{"formula": "initially bare (-111) surface of monoclinic HfO2 with sulfur replacing 0.8 oxygen atoms per square nanometer", "case": "cell area 1.31 nm²", "xc": "r²SCAN+rVV10", "E_HOMO of the slab's top half (vs. vacuum level) [eV]": -6.93, "local LUMO energy in the slab's upper half (vacuum level as zero) [eV]": -2.64}
{"formula": "a rearranged form of amorphous Si3N4 with NH2 and NH, after adsorbing 6.9 HF per nm²", "case": "1.16 nm² cell", "xc": "r²SCAN+rVV10", "remark": "a rebuilt layer, which a real surface needn't reach; one patch of a glass that a learned potential made", "E_HOMO of the slab's top half (vs. vacuum level) [eV]": -6.04, "local LUMO energy in the slab's upper half (vacuum level as zero) [eV]": -1.28}
{"formula": "initially bare α-quartz SiO2(0001), closed by siloxane bridges, after adsorbing 7.0 HBr per nm²", "case": "1.44 nm² cell", "xc": "HSE06//r²SCAN+rVV10", "remark": "a rebuilt layer, which a real surface needn't reach", "E_HOMO of the slab's top half (vs. vacuum level) [eV]": -7.50, "local LUMO energy in the slab's upper half (vacuum level as zero) [eV]": -2.50}
{"formula": "Si0.5Ge0.5(100)-2×1 with one H per dimer atom, post-adsorption of 1.6 HF/nm²", "case": "cell area 1.23 nm²", "xc": "HSE06//r²SCAN+rVV10", "remark": "a rebuilt layer, which a real surface needn't reach; one random arrangement of the alloy; r2SCAN+rVV10 missed its lab check on level shifts", "E_HOMO of the slab's top half (vs. vacuum level) [eV]": -5.44, "local LUMO energy in the slab's upper half (vacuum level as zero) [eV]": -3.55}